DFT results

PET-OMat-S (machine-learned potential) predicts that Ge$_8$MoNiTiW (Pm, #6) has a transverse speed of sound in a polycrystal of 2.814 km/s and an elastic Debye temperature of 367.1 K.

PET-MAD-S 1.6+D3(BJ) (machine-learned potential) gives In$_4$SSe$_3$ (Pm, #6) a transverse speed of sound in a polycrystal of 1.888 km/s and an elastic Debye temperature of 210.7 K.

PET-MAD-S 1.6 (machine-learned potential) gives CHf$_2$N$_5$Zr$_4$ (C2/m, #12) a transverse speed of sound in a polycrystal of 3.939 km/s and an elastic Debye temperature of 564.9 K.

SevenNet-l3i5 (machine-learned potential) gives Al$_2$LaLuO$_6$ (R3, #146) a transverse speed of sound in a polycrystal of 3.663 km/s and an elastic Debye temperature of 548.4 K.

SevenNet-0 (machine-learned potential) gives Ge$_2$O$_8$SiSn (P$\bar{1}$, #2) a transverse speed of sound in a polycrystal of 4.499 km/s and an elastic Debye temperature of 692.5 K.

MACE-MPA-0 (machine-learned potential) predicts that GeOsRu$_3$Sn$_3$ (P1, #1) has a transverse speed of sound in a polycrystal of 2.547 km/s and an elastic Debye temperature of 331.2 K.

EAM (force field) predicts that Co$_2$CuNi$_2$Pd$_3$ (Pmm2, #25) has a transverse speed of sound in a polycrystal of 2.218 km/s and an elastic Debye temperature of 318.1 K.

PET-MAD-S 1.6 (machine-learned potential) gives C$_3$Cd$_2$MgN$_6$ (C2/m, #12) a transverse speed of sound in a polycrystal of 2.783 km/s and an elastic Debye temperature of 402.5 K.

PET-OMat-S (machine-learned potential) predicts that Ag4AlIn3Te8 (C2) has a transverse speed of sound in a polycrystal of 1.559 km/s and an elastic Debye temperature of 160.6 K.

DFT-PBEsol predicts that AlAs$_2$GaIn$_2$P$_2$ (Fmm2, #42) has a transverse speed of sound in a polycrystal of 2.767 km/s and an elastic Debye temperature of 318.4 K.

MACE-MPA-0 (machine-learned potential) predicts that Ti5NiBSi2 (Amm2) has a transverse speed of sound in a polycrystal of 4.268 km/s and an elastic Debye temperature of 587.8 K.

MACE-MPA-0 (machine-learned potential) gives Cd$_2$MgSe$_2$Te$_2$Zn (P1, #1) a transverse speed of sound in a polycrystal of 1.788 km/s and an elastic Debye temperature of 190.4 K.

DFT-PBEsol predicts that Hg$_2$S$_4$SeZn$_3$ (Imm2, #44) has a transverse speed of sound in a polycrystal of 1.983 km/s and an elastic Debye temperature of 236.5 K.

DFT-PBE predicts that AsGaInP (I2$_1$2$_1$2$_1$, #24) has a transverse speed of sound in a polycrystal of 2.711 km/s and an elastic Debye temperature of 306.9 K.

DFT-PBE gives MgSe$_4$Sn$_3$ (Pm$\bar{3}$m, #221) a transverse speed of sound in a polycrystal of 2.270 km/s and an elastic Debye temperature of 252.3 K.

DFT-PBE gives Ga$_3$InSb$_4$ (P$\bar{4}$3m, #215) (remark: doubtful) a transverse speed of sound in a polycrystal of 1.807 km/s and an elastic Debye temperature of 190.5 K.